Calculated properties

Crystal & Symmetry & Method & Calculated electronic band gap [eV] \\
\hline
ThIBr & P21/m & r2SCAN+rVV10 & 0.41 \\